Simulation summary

Zr5C2N3 (space group I4/mmm), (110) face, d_slab = 6.9 Å
functional: r²SCAN
surface energy per unit area: 1.60 J/m²

AuRh2La2 (space group Cmmm), (110) face, d_slab = 7.6 Å
functional: HISS
remark: doubtful: it includes the strain energy of another functional's geometry
surface energy per unit area: 1.16 J/m²

CuTiGeSi (space group P4/nmm), (100) face, d_slab = 5.4 Å
functional: GGA-PBEsol
surface energy per unit area: 2.06 J/m²

orthorhombic FeLuO3, (100) face, d_slab = 8.3 Å
functional: HSE12s
remark: doubtful: it includes the strain energy of another functional's geometry
surface energy per unit area: 1.41 J/m²

TiAl (space group Pmma), (010) surface, 13.5 Å film
functional: EAM (force field)
surface energy per unit area: 1.13 J/m²

YMnFeSi2 (space group I-4m2), (100) surface, 7.7 Å film
functional: PET-OMat-S (machine-learned potential)
surface energy per unit area: 1.92 J/m²

GaFrP (space group Immm), (100) face, d_slab = 5.8 Å
functional: HSE
remark: doubtful: it includes the strain energy of another functional's geometry
surface energy per unit area: 0.60 J/m²

CuRbO2 (space group Cmcm), (100) face, d_slab = 12.1 Å
functional: vdW-DF3-opt2
remark: doubtful: it includes the strain energy of another functional's geometry
surface energy per unit area: 0.33 J/m²

Ga2SSeTe (space group Cm), (010) face, d_slab = 3.9 Å
functional: r²SCAN+D3(BJ)-ATM+SOC
remark: doubtful: it includes the strain energy of another functional's geometry
surface energy per unit area: 0.35 J/m²

ScCrO4 (space group I41/amd), (110) surface, 4.8 Å film
functional: r²SCAN
surface energy per unit area: 0.78 J/m²

ScCaB4 (space group P6/mmm), (11-20) face, d_slab = 7.9 Å
functional: HSE
remark: doubtful: it includes the strain energy of another functional's geometry
surface energy per unit area: 2.26 J/m²

HgZn2SSe2 (space group Cm), (010) surface, 6.0 Å film
functional: WC
surface energy per unit area: 0.45 J/m²

GaInPdBa (space group R3m), (11-20) face, d_slab = 4.5 Å
functional: HSE
remark: doubtful: it includes the strain energy of another functional's geometry
surface energy per unit area: 0.65 J/m²

Mg2Sc2Ir4B (space group I4/mmm), (101) surface, 14.0 Å film
functional: GGA-PBEsol
surface energy per unit area: 1.63 J/m²

GaZn2Rh (space group P63/mmc), (0001) face, d_slab = 4.0 Å
functional: optB88-vdW
remark: doubtful: it includes the strain energy of another functional's geometry
surface energy per unit area: 1.22 J/m²

ScPd7Ga2 (space group I4/mmm), (100) surface, 8.0 Å film
functional: HISS
remark: doubtful: it includes the strain energy of another functional's geometry
surface energy per unit area: 1.50 J/m²

ordered CdSe0.5Te0.5 (space group Pmn21), (100) face, d_slab = 4.5 Å
functional: r²SCAN+rVV10
remark: doubtful: it includes the strain energy of another functional's geometry
surface energy per unit area: 0.35 J/m²

ordered ScTe0.5Se0.5 (space group P-6m2), (11-20) face, d_slab = 3.9 Å
functional: HSE
remark: doubtful: it includes the strain energy of another functional's geometry
surface energy per unit area: 0.45 J/m²

InCu3Se4 (space group I-42m), (100) face, d_slab = 5.6 Å
functional: r²SCAN
surface energy per unit area: 0.85 J/m²

Al2AgAu2Mg (space group P-3m1), (10-10) face, d_slab = 15.5 Å
functional: GGA-PBEsol
surface energy per unit area: 1.31 J/m²

Bi2La3Te (space group P-3m1), (11-20) face, d_slab = 9.2 Å
functional: HSE
remark: doubtful: it includes the strain energy of another functional's geometry
surface energy per unit area: 0.86 J/m²

Ru2TaGe (space group I4/mmm), (100) face, d_slab = 4.1 Å
functional: HSE
remark: doubtful: it includes the strain energy of another functional's geometry
surface energy per unit area: 2.49 J/m²

Sn2Ni3CuAu (space group Cm), (010) face, d_slab = 9.8 Å
functional: r²SCAN
surface energy per unit area: 1.17 J/m²

PtSeTe (space group C2/m), (010) surface, 6.0 Å film
functional: mBEEF
remark: doubtful: it includes the strain energy of another functional's geometry
surface energy per unit area: 0.78 J/m²